Calculated properties

Compound; Symmetry; Functional; Result
Cr5AgS8; P2_1/m; r²SCAN; "Cr–S nearest-neighbor distance 2.34 angstrom; Ag–S nearest-neighbor distance 2.41 angstrom"
Co5Mn2Ti; I4/mmm; r²SCAN; "bulk resistivity times mean free path along the axis where the product is largest 37.6 ×10⁻¹⁶ Ω m²; current spin polarization 55 %"
ReAlSi; P4/nmm; r²SCAN; "Re-site Vzz -24.5 ×10²¹ V/m²; asymmetry parameter of the electric field gradient at Re 0.00; modulus of the rhenium nuclear quadrupole coupling e²Qq/h 1151 MHz; highest Re NQR frequency 345 MHz; Al-site Vzz -1.18 ×10²¹ V/m²; asymmetry parameter of the electric field gradient at Al 0.00"
Au2BaF12; P-43m; r²SCAN; "Ba 5p orbital occupancy per atom 6.0; barycentre of the filled part of the Ba 5p band referenced to the valence band edge Ev -10.23 eV; Au 5d orbital occupancy per atom 7.9; barycentre of the filled part of the Au 5d band referenced to the valence band edge Ev -5.28 eV; F 2p orbital occupancy per atom 5.5; barycentre of the filled part of the F 2p band referenced to the valence band edge Ev -2.40 eV"
Cu2Ra2O3; C2/m; r²SCAN; volume per atom 22.7 A^3/atom
Tc3Np2Ge4; P2_1/c; r²SCAN; net spin moment 0.75 Bohr magnetons per atom
CaHg4F12; I4/mmm; r²SCAN; "L* (CIELAB colour) 28; a* value -6; colour coordinate b* -3; CIELAB chroma 7"
ZrTeS; C2/m; r2SCAN+rVV10; "elastic tensor component C11 34.5 GPa; elastic tensor component C12 13.5 GPa; elastic tensor component C13 16.6 GPa; elastic tensor component C22 94.6 GPa; elastic tensor component C23 15.8 GPa; elastic tensor component C33 81.9 GPa"